{"formula": "Ti4Mo3", "case": "(10-11) film, about 11 Å thick ({433} on the underlying cubic axes)", "xc": "hybrid DFT (HSE06)", "DOS within ~0.2 eV of EF [states/eV per atom]": 0.929}
{"formula": "Mg5CuZn4", "sg": "P4/mmm, no. 123", "case": "neutral zinc vacancy (8-fold site), 40-atom cell", "xc": "DFT (r2SCAN)", "average outward breathing displacement of the defect's nearest neighbours [Å]": -0.083, "greatest distance moved by any host atom [Å]": 0.129}
{"formula": "Yb4Rh7Sb6", "sg": "Im-3m, no. 229", "case": "cobalt-for-rhodium substitution (6-fold site), 1 in 14", "xc": "DFT (r2SCAN)", "highest spin magnetic moment among all atomic sites [μB]": 1.660}
{"formula": "La2W3O12 (lanthanum(III) tungstate)", "sg": "C2/c, no. 15", "case": "ruthenium-for-tungsten substitution (4-fold site), 1 in 6", "xc": "AM05", "remark": "doubtful: it includes the strain energy of another functional's geometry", "energy of substitution [eV]": 6.07}